DFT results

r²SCAN predicts that a (10-2)-oriented surface of monoclinic CaP7 (#14) (top layer CaP, then 2 P, from the bulk band edges) has an electron affinity of 3.28 eV. r²SCAN gives a (01-1)-oriented surface of triclinic AlCu2InSSe3 (#1) (top layer Se, then In, from the bulk band edges) an electron affinity of 4.47 eV. HSE gives the (001) surface of Ag5InF8 (C2/m) (ending in half a plane of Ag over F, from the bulk band edges) an electron affinity of 5.17 eV. HSE gives a (10-10)-oriented surface of trigonal Ir2P2Sr (#154) (top layer P, then Sr, from the bulk band edges) an electron affinity of 2.78 eV. HSE gives a (001)-oriented surface of orthorhombic BaNb2O6 (#51) (top layer 2 O, then Nb2O2, from the bulk band edges) an electron affinity of 4.21 eV. HSE gives a (010)-oriented surface of orthorhombic BaO5Ti2 (#62) (top layer BaO5Ti2, then BaO5Ti2, from the bulk band edges) an electron affinity of 2.04 eV. r²SCAN gives the (101) surface of Al2SiO5 (Pnnm) (ending in O over O and AlSi, from the bulk band edges) an electron affinity of 2.38 eV. HSE gives a (10-14)-oriented surface of rhombohedral Ba3O4Zn (#167) (top layer Ba, then O, from the bulk band edges) an electron affinity of -0.36 eV. r2SCAN+rVV10 gives a (101)-oriented surface of tetragonal Cu2MgSiTe4 (#121) (top layer half a layer of Mg, then Te, from the bulk band edges) an electron affinity of 4.14 eV. r2SCAN+rVV10 gives a (110)-oriented surface of cubic AlGa3Sb4 (#215) (top layer GaAlSb2, then Ga2Sb2, from the bulk band edges) an electron affinity of 4.04 eV. HSE predicts that a (10-10)-oriented surface of trigonal CdTe2Zn (#156) (top layer ZnTe, then CdTe, from the bulk band edges) has an electron affinity of 3.97 eV. HSE predicts that a (001)-oriented surface of double perovskite CuO6Sr2Te (top layer half a layer of Sr, then O, from the bulk band edges) has an electron affinity of 0.98 eV.